First-principles data

When the reaction Ti(N(CH3)2)4* → Ti(N(CH3)2)3* + N(CH3)2* on Si-terminated C54-TiSi2(111) precovered with 8.8 Cl per nm² (1.82 nm² cell) is calculated with harmonic transition-state theory on RPBE//rev-vdW-DF2 (remark: the surface itself rearranges; an adsorbed state may be short-lived; only a state on top of the layer, and a chemisorbed one may have been missed; the layer rearranges into a higher form than its reference, and a lower one may exist; may include a further rebuilding of the surface; only an estimate, as no saddle converged; may be too fast, as any rise to the separated fragments isn't counted; the reactant is unbound in this method, so this means little), the decadic logarithm of the forward rate coefficient in s⁻¹ at 200 °C is -15.3, the decadic logarithm of the forward rate coefficient in s⁻¹ at 300 °C is -11.1 and the decadic logarithm of the forward rate coefficient in s⁻¹ at 400 °C is -8.1.
When an O atom (bonded to 3 In; 3.33 Å from the defect) at an O vacancy holding one H (charge +1; as H on metal; the missing O was bonded to 4 In; nearest metals In at 2.0 Å, In at 2.5 Å, In at 2.6 Å, In at 3.0 Å and In at 3.7 Å) in amorphous In2O3 (a-In2O3) is calculated with HSE06 on r2SCAN geometries (remark: such values missed their lab check; a learned potential made the glass), the ¹⁷O quadrupole coupling C_Q (eQV_zz/h) is 6.27 MHz.
When a calcium-on-zinc substitution (CaZn) in wurtzite ZnO (space group P63mc, hexagonal) (neutral, defect concentration 1 × 10²⁰ cm⁻³) is calculated with PBEsol (partly with r2SCAN force constants) + T-matrix and Boltzmann transport (remark: the same calculation in r2SCAN missed its lab check), the κL (⊥ c, 300 K) is 37.7 W m⁻¹ K⁻¹ and the phonon thermal conductivity parallel to the c-axis at T = 300 K is 38.1 W m⁻¹ K⁻¹.
We ran r2SCAN+rVV10 on a Cu adatom on Nb(110) (remark: this method missed its lab check on barriers) and found that its adatom migration barrier for hopping in the most favorable direction is 0.256 eV.
We ran hybrid DFT (HSE06) on an O vacancy with added N near the interface of amorphous Al2O3 on bixbyite In2O3(001) (0.1 Å into the amorphous Al2O3 from interface 1) (remark: one site in one model; a lower electronic state wasn't relaxed; includes a wider rearrangement of the stack; this method missed its lab check) and found that its +3/+2 transition level above the VBM of bixbyite In2O3 is 1.58 eV.
We ran r2SCAN ΔSCF on Rh on Hf's site in HfZrO4 (space group Pc) (polar orthorhombic phase, Hf and Zr in alternate (001) planes, charge -1, atom: O with 1 Rh at 1.99 Å and 2 Zr at 2.02 to 2.16 Å, 2.0 Å from the defect) (remark: such values missed their lab check) and found that its O 1s core-level shift relative to the same site in the perfect crystal is 0.09 eV, its O 1s core-level binding energy shift relative to the average over O sites in the perfect crystal is -0.13 eV, its initial-state term of ΔEB(O 1s) (defective minus perfect crystal, same site) is 0.39 eV and its core-hole screening component of the oxygen 1s XPS chemical shift vs. the same crystallographic site in the defect-free crystal is -0.30 eV.
We ran hybrid DFT (HSE06) on Ag on Si's site in diamond cubic Si (space group Fd-3m) (remark: unreliable, as a larger cell changes the relaxation energy greatly) and found that its ⟨ħω⟩ (h⁺ capture, initial q = -1) is 39 meV.
When P at the Σ3 (112)[1-10] symmetric tilt grain boundary in fcc Rh (1.41 solute atoms per nm²) is calculated with DFT (PBEsol) (remark: the same calculation in r2SCAN missed its lab check), the minimum segregation energy over all sites, relative to the most stable bulk Rh site (negative if bound) is -1.29 eV.
We ran hybrid DFT (HSE06) on a vacancy–hydrogen defect pair (V_Hf–H_i) in monoclinic HfO2 (space group P21/c, monoclinic) (most stable configuration of each charge state) (remark: not checked against measurements) and found that its V_rel (q = -1, EF = VBM) is 1.1 Å^3, its relaxation volume for q = -1, EF at the CBM is 1.0 Å^3, its slope of defect formation energy vs. (001) biaxial tensile strain, charge state -1, Fermi level at VBM is -50 meV/% and its formation energy change per unit tensile strain under [100] uniaxial stress, q = -1, EF at the valence band maximum is -62 meV/%.
When the reaction pyrrole → C4H4N* + H* (by C-H scission, with the H going to the surface's N) on bare TiN(100) surface (1.16 nm² periodic slab model) is calculated with RPBE//r2SCAN+rVV10 (remark: not checked against measurements; its electronic state is in doubt), the ΔEr for forming the adsorbed products from the non-interacting reactants is 1.18 eV.
We ran hybrid DFT (HSE06) on Pd2Mg (space group Pnma, orthorhombic) (r2SCAN-relaxed structure, b < a < c) and found that its ρλ along the a axis at constant λ is 14.5 ×10⁻¹⁶ Ω m², its product of bulk resistivity and electron mean free path for current along b, with constant mean free path is 29.4 ×10⁻¹⁶ Ω m², its ρλ along the c axis at constant λ is 15.0 ×10⁻¹⁶ Ω m² and its resistivity scaling figure of merit ρλ (constant-λ approximation, from orientation-averaged σ) is 17.7 ×10⁻¹⁶ Ω m².
When a substitutional fluorine impurity (F_O) in amorphous In-Ga-Zn-O of composition In:Ga:Zn = 2:1:2 (charge +1, as a fluoride ion, with F bonded to Zn at 2.09 Å, Zn at 2.24 Å, In at 2.28 Å) is calculated with DFT (r2SCAN) (remark: a learned potential made the glass), the largest harmonic vibrational wavenumber with only the defect atoms free to move is 299 cm^-1 and the Bader charge on that F atom is -0.82 e.